Computed values

Mg9AgIn2 in P4/mmm, neutral Ag vacancy, 48-atom cell, from the pure elements
functional: r2SCAN+rVV10
remark: doubtful: it includes the strain energy of another functional's geometry
defect formation enthalpy ΔH<sub>f</sub>: 1.18 eV